Calculated properties

Formula  System  Theory  Remark  Result
amorphous SiO₂ with 4.1 OH groups/nm²  N atom (in C4H13N2Si; bonded to 2 C and Si) of the adsorbed product of the step O-H* + SiH(NMe2)3 → O-SiH(NMe2)2* + HNMe2, coverage 0.69 per nm²  PBEsol ΔSCF on r2SCAN+rVV10 geometries  not checked against measurements; one small patch, and a learned potential made the glass; the surface is metastable, as it has a lower form; the product may have lower forms  N 1s core-electron binding energy shift (ΔCEBE) from N attached to 2 C and one Si in gaseous (Me2N)3SiH 0.32 eV
β-Si₃N₄  lead on the silicon site, charge 0, atom: N with 2 Si at 1.69 Å and 1 Pb at 2.06 Å, 2.1 Å from the defect  HSE06 ΔSCF on r2SCAN geometries  such values missed their lab check  N 1s binding energy shift with respect to the corresponding site in the pristine bulk -0.59 eV; N 1s core-level binding energy shift relative to the average over N sites in the perfect crystal -0.49 eV